First-principles data

When SnNi2 (space group P63/mmc) is calculated with PBEsol, the bulk elastic modulus is 170 GPa. We ran r²SCAN on η-carbide Ni3Mo3C and found that its bulk elastic modulus is 283 GPa. We ran r²SCAN on BaPbF6 (space group R-3) and found that its bulk elastic modulus is 42 GPa. We ran r²SCAN on Fe8Sr8O23 (space group I4/mmm) and found that its bulk elastic modulus is 159 GPa. When Sc3N2S (space group P63/mmc) is calculated with r²SCAN, the bulk elastic modulus is 166 GPa. When Ag2PO3F (space group C2/c) is calculated with r²SCAN, the bulk elastic modulus is 56 GPa. We ran r2SCAN+rVV10 on GeSeO6Te (space group P213) and found that its bulk elastic modulus is 60 GPa. When Sn2Pm2O7 (space group Fd-3m) is calculated with r2SCAN+rVV10, the bulk elastic modulus is 187 GPa. We ran r²SCAN on Al8NiHf3 (space group C2/m) and found that its bulk elastic modulus is 123 GPa. We ran r²SCAN on KPbBiTeO6 (space group R-3) and found that its bulk elastic modulus is 41 GPa. We ran r²SCAN on Os3Ti2As (space group P-3m1) and found that its bulk elastic modulus is 248 GPa. When ordered AlSb0.5P0.5 (space group I-42d) is calculated with r2SCAN+rVV10, the bulk elastic modulus is 73 GPa. When Ga18EuB5ON23 (space group P1) is calculated with r²SCAN, the bulk elastic modulus is 192 GPa. When hexagonal GaYO3 (space group P63cm) is calculated with r²SCAN, the bulk elastic modulus is 174 GPa. We ran r²SCAN on GaTeI (space group Pbca) and found that its bulk elastic modulus is 11 GPa. We ran r²SCAN on Sr19SiO20 (space group P21) and found that its bulk elastic modulus is 82 GPa. We ran r2SCAN+rVV10 on Be3MgTe2Se2 (space group Pmn21) and found that its bulk elastic modulus is 62 GPa. We ran r2SCAN+rVV10 on ordered Hg0.5Cd0.5Se0.5S0.5 (space group R3m) and found that its bulk elastic modulus is 58 GPa. We ran r²SCAN on NaCa14B5N15 (space group P4) and found that its bulk elastic modulus is 86 GPa. When GeNb3N4 (space group P-3m1) is calculated with r²SCAN, the bulk elastic modulus is 239 GPa. We ran r2SCAN+rVV10 on Ba5Sb2O2 (space group P4/mmm) and found that its bulk elastic modulus is 42 GPa. We ran r²SCAN on Mo2W2C3 (space group Pmn21) and found that its bulk elastic modulus is 346 GPa. We ran r2SCAN+U on Ni3CdF8 (space group R-3) and found that its bulk elastic modulus is 125 GPa. We ran r²SCAN on Cs4BeAl3Ti3O12(AsO4) (space group P1) and found that its bulk elastic modulus is 43 GPa. We ran r²SCAN on FeBaN2 (space group Cmce) and found that its bulk elastic modulus is 88 GPa. We ran r²SCAN on Al2Ac (space group I41/amd) and found that its bulk elastic modulus is 61 GPa. We ran PBEsol on InLu4Te3 (space group P2/c) and found that its bulk elastic modulus is 61 GPa. When PaIr3 (space group Pm-3m) is calculated with r²SCAN, the bulk elastic modulus is 275 GPa. When Nb3Si5As (space group C2) is calculated with r2SCAN+rVV10, the bulk elastic modulus is 180 GPa. We ran r²SCAN on FeB2 (space group Pmmn) and found that its bulk elastic modulus is 278 GPa. We ran r²SCAN on TlAlTiGeO6 (space group C2) and found that its bulk elastic modulus is 14 GPa. When Zr5U4C9 (space group P-3m1) is calculated with r²SCAN, the bulk elastic modulus is 177 GPa.